compound & symmetry & case & method & remark & result \\
\hline
trigonal W₃NbSe₆Te₂ & P3m1 & substitutional arsenic on the tellurium site (AsTe) (site 1 of 2), 1 in 6 & PET-OMAD-S (machine-learned potential) & doubtful: it includes the strain energy of another functional's geometry & substitution energy 0.10 eV \\
rhombohedral silver chromium telluride (AgCrTe₂) & R3̄m & - & PBEsol & without LO-TO splitting & top optical phonon 252 cm-1 \\
Y4Ag & I4/m & neutral Ag vacancy, 25-atom cell & HSE06 & - & density of states within about 0.4 eV of the Fermi level 1.063 states/eV per atom \\
Hf2Zn & I4/mmm & (100) surface, 11.2 Å film & HSE06 & - & work function 3.57 eV \\